We ran hybrid DFT (HSE06) on O₆SnTeZn [Pbcn] and found that its volume is 11.3 A^3/atom.
When N₂OZr₂ [Fddd] (ISPIN = 1) is calculated with DFT (r2SCAN), the volume is 14.0 A^3/atom.
When S₅Sn₄Sr [I4/m] is calculated with r²SCAN+rVV10, the volume is 25.0 A^3/atom.
We ran r²SCAN+U on Mg₃NiO₄₈P₁₆V₄ [P2] and found that its volume is 12.1 A^3/atom.